DFT results

crystal  space group  functional  remark  E_f [eV/atom]  expt.
Ru2Rh3Pt2  C2/m  r2SCAN+SOC  -  0.00  -
SnGe  C2/m  GGA-PBEsol  -  0.08  -
Zr3O  R-3c  r²SCAN  -  -1.53  -
CdSiSbAs  I2_12_12_1  HSE  -  -0.08  -
Ti4ZnGe7  I-4m2  HSE  -  -0.43  -
tolovkite (IrSbS)  -  MS2  doubtful: it includes the strain energy of another functional's geometry  -0.48  -
Ba2TaS2Se2  I4/mmm  OFR2  doubtful: it includes the strain energy of another functional's geometry  -1.76  -
HfZr2PdNiCuAl3  Pm  BEEF-vdW  -  -0.58  -
Sn3Si5C6Ge2  R3m  HSE  doubtful: it includes the strain energy of another functional's geometry  0.42  -
Cs2RbIn9  I-4m2  PET-MAD-S 1.6 (machine-learned potential)  -  -0.27  -
RuTlOCl4  C2/m  r2SCAN+rVV10  -  -0.98  -
Cr8Co  I4/mmm  GGA-PBEsol  -  0.07  -
BaMnN3  Cmcm  GGA-PBEsol  -  -0.72  -
Cs2AgPbBr6  I4/m  vdW-DF3-opt1  -  -1.38  -
γ-CuMoO4  -  mBEEF  doubtful: it includes the strain energy of another functional's geometry  -1.70  -
WTe2  Pmn21  r²SCAN  doubtful: it includes the strain energy of another functional's geometry  -0.12  formation enthalpy = -38 kJ/mol (single crystal, 298.15 K, fluorine combustion calorimetry)
TaNb4Ga3  I4/mcm  GGA-PBEsol  -  -0.36  -
Ba2BiAs5  Cm  HSE  doubtful: it includes the strain energy of another functional's geometry  -0.71  -
Fe8CoNi  P3m1  MACE-MPA-0 (machine-learned potential)  -  0.11  -
Ba2PdPtS12  P-1  GGA-PBEsol  -  -0.60  -
Mg4IrCu  P4/mmm  r2SCAN+SOC  doubtful: it includes the strain energy of another functional's geometry  -0.19  -
Sc2Bi2Sb2Te9  Cm  N12  doubtful: it includes the strain energy of another functional's geometry  -0.46  -
Hf2Zr3Rh3  Immm  HSE  doubtful: it includes the strain energy of another functional's geometry  -0.67  -
Sc2Hf2N3  C2/m  LDA  doubtful: it includes the strain energy of another functional's geometry  -2.22  -